DFT results

crystal	system	theory	remark	energy of the molecule beside the bond before it reacts (relative to the free gas and the empty glass) [eV]
hydrogenated amorphous silicon carbonitride (SiCN:H) with 39% H (modelled as Si36N22C28H54)	reaction Si-H + NH3 → Si-NH2 + H2 of one molecule with one Si-H bond, at one 1.49 Å bond picked as typical, with the attacked Si bonded to 2 H and 2 C, and the leaving H to 1 Si	PBE0-D3(BJ) on r2SCAN+rVV10 geometries	not checked against measurements; the glass is a bond-switching model; includes a lasting rearrangement of the glass	-0.25
amorphous porous organosilicate (SiCOH) with a 2:3 molar ratio of methyl groups to silicon (Si27C18O45H54 structural model)	reaction Si-CH3 + HCl → Si-Cl + CH4 of one molecule with one Si-CH3 bond, at one 1.84 Å bond picked for a low transition state, with the attacked Si bonded to O at 1.61, O at 1.63, O at 1.63 and C at 1.84 Å, and the leaving C to 3 H and 1 Si at angles of 111°, 111° and 112° to the bond	r2SCAN+rVV10	not checked against measurements; the glass is a bond-switching model	-0.42